formula & system & method & remark & most stable defect charge state with the Fermi energy at the amorphous InGaZn4O7 valence-band edge [e] & stable charge state at the CBM of amorphous InGaZn4O7 [e] \\
\hline
O vacancy with added H near the amorphous Al2O3/amorphous InGaZn4O7 interface & within non-crystalline Al2O3, 0.7 Å from interface no. 1 & TASK & one site in one model; shallow levels aren't counted; the passivant doesn't stay bonded at the defect; includes a wider rearrangement of the stack; its depth differs with its charge & 3 & 1 \\